Calculated properties

compound  symmetry  system  theory  remark  result
GaP  F-43m, No. 216  As_P at the Ga-core Lomer edge dislocation, Burgers vector 1/2⟨110⟩, line along ⟨110⟩, glide plane (001), core structure: 5/7 ring, one defect per 15.4 Å of line  DFT-r2SCAN  the crystal between the cell's cores is strongly sheared  distance from As to its nearest atom (at the core, charge 0) 2.49 Å; Löwdin charge of As (at the core, charge 0) -0.07 e; distance of its best site from the core's centre (charge 0) 2.4 Å; excess Voronoi volume of its best site in the clean core (charge 0) 24.3 %
GaAs  F-43m, No. 216  As substituting for Ga at the Ga core of an intrinsic (vacancy-type) Frank partial, b = 1/3⟨111⟩, line direction ⟨110⟩, stacking fault on (111), lowest-energy core structure found, one defect per 16.0 Å of dislocation line  DFT-r2SCAN  -  distance from As to its nearest atom (in the bulk, charge +1) 2.55 Å; Löwdin charge of As (in the bulk, charge +1) 0.22 e; Hirshfeld moment of As (in the bulk, charge +1) 0.07 μB
GaN  P63mc, No. 186  arsenic on the nitrogen sublattice at a threading mixed dislocation with b = 1/3⟨11-23⟩, slip vector 1/3⟨11-23⟩, slip plane (1-100), line sense [0001], minimum-energy core found, single defect in a cell 10.4 Å long along the line  DFT-r2SCAN  -  distance from As to its nearest atom (in the bulk, charge 0) 2.26 Å; Löwdin charge of As (in the bulk, charge 0) -0.21 e; relaxation volume (in the bulk, charge 0) 17.1 Å³
Si  Fd-3m, No. 227  As substituting for Si at the interstitial-type Frank partial, Burgers vector 1/3⟨111⟩, line along ⟨110⟩, fault plane (111), core structure: 5/7 ring, with every atom fourfold, one defect per 15.4 Å of line  DFT-r2SCAN  -  distance from As to its nearest atom (in the bulk, charge +1) 2.42 Å; Löwdin charge of As (in the bulk, charge +1) 0.04 e
SiC  P63mc, No. 186  As substituting for Si at the C-core basal-plane 90° Shockley partial, 4H polytype, Burgers vector 1/3⟨1-100⟩, line along ⟨11-20⟩, glide plane (0001), core structure: glide set, with the double-period reconstruction, one defect per 12.3 Å of line  DFT-r2SCAN  -  distance from As to its nearest atom (at the core, charge +1) 1.89 Å; Löwdin charge of As (at the core, charge +1) 1.10 e; distance of its best site from the core's centre (charge +1) 0.8 Å; excess Voronoi volume of its best site in the clean core (charge +1) 3.0 %